First-principles data

Formula, Symmetry, Case, Theory, Remark, Result
4Ha-niobium diselenide, -, "substitutional Si on the Se site (site 4 of 4), with 12.5% silicon", r2SCAN+D3(BJ), -, average distance from the dopant site to its 3 nearest neighbors 2.519 Å
Ru4Cu3O12, Im-3, "substitutional P on the O site, site fraction 1/24", r2SCAN meta-GGA, doubtful: a label or description may not fit the structure that was computed, average distance from the dopant site to its 3 nearest neighbors 1.981 Å
Sr4Zn2AlSi5, P-6m2, "Ga substituting for Zn, 1 in 6", r2SCAN meta-GGA, -, average distance from the dopant site to its 3 nearest neighbors 2.437 Å; change in cell volume per atom -0.109 %
InBP2, R3m, "S substituting for P (next to 3 B), 6.25% S", r2SCAN meta-GGA, doubtful: the result may have an error that comes from the set-up or the analysis, average distance from the dopant site to its 3 nearest neighbors 2.462 Å
monoclinic silver carbonate, -, "substitutional Zr on the Ag site, site fraction 1/12", r2SCAN meta-GGA, -, average distance from the dopant site to its 3 nearest neighbors 2.034 Å; change in cell volume per atom 4.436 %
HfSn4Se10, C2/m, "substitutional Sb on the Se site (site 4 of 5), site fraction 1/20", r2SCAN+D3(BJ), doubtful: a label or description may not fit the structure that was computed, average distance from the dopant site to its 3 nearest neighbors 2.825 Å
rhombohedral arsenic tritelluride, -, "substitutional Pt on the Te site (3-fold site), site fraction 1/21", r2SCAN+rVV10, -, average distance from the dopant site to its 3 nearest neighbors 2.550 Å; change in cell volume per atom -1.975 %
WTiO4, I-4m2, "substitutional N on the O site (next to 2 Ti and 1 W), with 12.5% nitrogen", r2SCAN meta-GGA, -, average distance from the dopant site to its 3 nearest neighbors 1.908 Å
PdZrWSe6, -, "substitutional As on the Se site (site 4 of 6) in a sheet, site fraction 1/18", r2SCAN meta-GGA, doubtful: the result may have an error that comes from the set-up or the analysis, average distance from the dopant site to its 3 nearest neighbors 2.560 Å
Rh2BiTe3, P-3, "Se substituting for Te, 1 in 18", r2SCAN meta-GGA, -, average distance from the dopant site to its 3 nearest neighbors 2.510 Å
Hg3S2F2, I213, "substitutional O on the F site, with 25% oxygen", r2SCAN meta-GGA, doubtful, average distance from the dopant site to its 3 nearest neighbors 2.333 Å
quadruple perovskite CaMn3V4O12, -, "substitutional S on the O site, site fraction 1/24", r2SCAN meta-GGA, -, average distance from the dopant site to its 3 nearest neighbors 2.212 Å; change in cell volume per atom 3.424 %
TaSe2 (tantalum diselenide), -, "substitutional Te on the Se site in a sheet, site fraction 1/24", r2SCAN meta-GGA, -, average distance from the dopant site to its 3 nearest neighbors 2.842 Å
AgC4N3 (silver tricyanomethanide), Ima2, "substitutional Au on the Ag site, site fraction 1/6", r2SCAN+D3(BJ), doubtful: the result may have an error that comes from the set-up or the analysis, average distance from the dopant site to its 3 nearest neighbors 2.294 Å
HfNb2TiO8, Pm, "Se substituting for O (site 1 of 8), 1 in 16", r2SCAN meta-GGA, -, average distance from the dopant site to its 3 nearest neighbors 2.655 Å; change in cell volume per atom -1.151 %
Bi4Si3O12, I-43d, "Ni substituting for Bi, 1 in 8", r2SCAN meta-GGA, "doubtful: the run may have ended in a false, metastable or unconverged electronic or spin state", average distance from the dopant site to its 3 nearest neighbors 1.897 Å
KAuI4O12, P1, "Sn substituting for I (site 3 of 4), 25% Sn", r2SCAN meta-GGA, -, average distance from the dopant site to its 3 nearest neighbors 2.031 Å; change in cell volume per atom -9.830 %
RbNaPtAs2, Cmcm, "substitutional Se on the As site, site fraction 1/16", r2SCAN meta-GGA, doubtful: the result may have an error that comes from the set-up or the analysis, average distance from the dopant site to its 3 nearest neighbors 2.683 Å